{"compound": "bare (110) face of tungsten", "system": "(cyclopentadienyl)tris(dimethylamido)zirconium adsorbed on a full inhibitor layer of aniline (bound by aniline → C6H6N* + ½ H2; 2.0 per nm²), 1.48 nm² periodic slab model", "method": "r2SCAN+rVV10", "remark": "its electronic state is in doubt", "minimum H(molecule)–W(surface) distance [Å]": 2.95, "h(Zr) of the precursor above the uppermost heavy atom of the unperturbed layer [Å]": 3.3, "q_Bader of the adsorbed molecule [e]": -0.05}